Calculated properties

When cubic Rb2GeF6 (Fm-3m) is calculated with r²SCAN, the distance to the next valence band is 0.00 eV.
We ran r²SCAN+rVV10 on KSbBr$_{4}$ (C2/c, no. 15) and found that its distance to the next valence band is 0.12 eV.
We ran r²SCAN+rVV10 on BaAu2Se2 (I41/amd) and found that its distance to the next valence band is 0.00 eV.
We ran r²SCAN+rVV10 on C$_{4}$H$_{14}$Li$_{2}$O$_{12}$P$_{4}$ (C2/c, no. 15) and found that its distance to the next valence band is 0.00 eV.
We ran r²SCAN+rVV10 on C$_{3}$H$_{14}$F$_{5}$N (P$\bar{1}$, no. 2) and found that its distance to the next valence band is 0.00 eV.
We ran r²SCAN+rVV10 on C$_{7}$H$_{10}$NO$_{6}$P (P$\bar{1}$, no. 2) and found that its distance to the next valence band is 0.01 eV.
When ZrLiRbS$_{3}$ (P2$_{1}$/m, no. 11) is calculated with r²SCAN, the distance to the next valence band is 0.00 eV.
When PtPdSr$_{2}$O$_{6}$ (R$\bar{3}$, no. 148) is calculated with r²SCAN, the distance to the next valence band is 0.17 eV.
We ran r²SCAN on Li$_{2}$GeAs$_{2}$ (P2$_{1}$/c, no. 14) and found that its distance to the next valence band is 0.00 eV.
When ordered W$_{0.5}$Mo$_{0.5}$O$_{3}$ (Amm2, no. 38) is calculated with r²SCAN, the distance to the next valence band is 0.01 eV.
We ran r²SCAN+rVV10 on SrErCuTe3 (Cmcm) and found that its distance to the next valence band is 0.00 eV.
When Sr$_{3}$AsN (Pnma, no. 62) is calculated with r²SCAN+rVV10, the distance to the next valence band is 0.00 eV.
We ran r²SCAN+rVV10 on CsSeH (P21/m) and found that its distance to the next valence band is 0.00 eV.
We ran r²SCAN+rVV10 on C16H11BrO2 (P-1) and found that its distance to the next valence band is 0.37 eV.
When Ga$_{2}$AuCuSe$_{4}$ (I$\bar{4}$, no. 82) is calculated with r²SCAN, the distance to the next valence band is 0.04 eV.
We ran r²SCAN on InO$_{3}$H$_{3}$ (R$\bar{3}$, no. 148) and found that its distance to the next valence band is 0.00 eV.
We ran r²SCAN on CaTi(PO₄)₂ (P3̄m1, #164) and found that its distance to the next valence band is 0.00 eV.
We ran r²SCAN+rVV10 on PbCa$_{2}$Rb$_{3}$Br$_{9}$ (P$\bar{3}$m1, no. 164) and found that its distance to the next valence band is 0.24 eV.
When C11H11NO2 (P21) is calculated with r²SCAN+rVV10, the distance to the next valence band is 0.08 eV.
We ran r²SCAN+rVV10 on C$_{17}$H$_{12}$ClNO$_{2}$ (P$\bar{1}$, no. 2) and found that its distance to the next valence band is 0.18 eV.
When YSm$_{2}$Na$_{3}$S$_{6}$ (C2/m, no. 12) is calculated with r²SCAN, the distance to the next valence band is 0.00 eV.
When Ba2LaInSe5 (Cmc21) is calculated with r²SCAN+rVV10, the distance to the next valence band is 0.00 eV.
When MgLiFrPo$_{2}$ (I$\bar{4}$m2, no. 119) is calculated with r²SCAN+rVV10, the distance to the next valence band is 0.00 eV.
When WLaN$_{3}$ (R3m, no. 160) is calculated with r²SCAN, the distance to the next valence band is 0.25 eV.